- amorphous InGaZnO4 of low density (4.75 g/cm³), O atom (bonded to 1 In, 1 Ga and 1 Zn at 1.80 to 2.10 Å), defect-free, quenched sample 6: r2SCAN with semicore states (remark: such values missed their lab check; a learned potential made the glass) quadrupole coupling C_Q of ¹⁷O -4.30 MHz
- Tl (Fm-3m), r2SCAN structure: r2SCAN with spin–orbit coupling (remark: the lattice has imaginary phonons at 295 K in one or more functionals) product ρλ of resistivity and mean free path (constant mean free path) 9.10 ×10⁻¹⁶ Ω m²
- dissociative attachment process e + CHFCl → H⁻ + CFCl in the gas phase: r2SCAN-D4//ωB97X-D3(BJ) (remark: not checked against measurements) thermochemical threshold energy at 0 K 2.72 eV
- gas-phase reaction SiCl3OH → SiCl2O + HCl: r2SCAN+rVV10//PBE0-D3(BJ) (remark: not checked against measurements) reaction enthalpy at 298 K 282.9 kJ/mol
- ruthenium aluminide (Pm-3m), magnesium dopant on an aluminum site: RPBE (remark: not checked against measurements) formation energy relative to that of Mg's most stable site (extreme Ru-rich limit, where a native defect costs no energy) 0.00 eV, formation energy relative to that of Mg's most stable site (extreme Al-rich limit, where a native defect costs no energy) 1.14 eV, formation energy relative to that of Mg's most stable site (chemical potentials midway between their two extremes) 0.10 eV
- wurtzite AlN with Ca on 16.7% of the cation sites and Si on 16.7% of the cation sites, (0001) film at -1% biaxial strain, one quasi-random Al32Ca8Si8N48 cell, single domain: PBEsol (remark: not checked against measurements) piezoelectric constant e31 -0.68 C/m², piezoelectric constant e15 -0.46 C/m², piezoelectric constant e31,f of a clamped film -1.03 C/m²
- sinoite (disilicon dinitride oxide), nitrogen antisite on the oxygen site adjacent to the oxygen vacancy, charge 0, spin 1/2, about Cs symmetry, nucleus: N with 3 Si at 1.72 to 1.75 Å, 2.62 Å from the atom with the most spin, mean of 2 alike: PBEsol on HSE06 geometries isotropic ¹⁴N hyperfine coupling a 8.39 MHz, axial ¹⁴N hyperfine coupling b (A∥ = a + 2b) 4.35 MHz, quadrupole coupling eQVzz/h of ¹⁴N -1.57 MHz, net spin on the atom (in its Voronoi cell) 0.083 electrons
- cubic yttrium oxide, interstitial hydrogen atom, ground-state configuration in each charge state: HSE06 (remark: not checked against measurements) lowest principal value of the elastic dipole (positive if it expands the crystal) (charge +1, Fermi level at the valence band top) 0.2 eV, middle principal value of the elastic dipole (positive if it expands the crystal) (charge +1, Fermi level at the valence band top) 2.4 eV, highest principal value of the elastic dipole (positive if it expands the crystal) (charge +1, Fermi level at the valence band top) 4.8 eV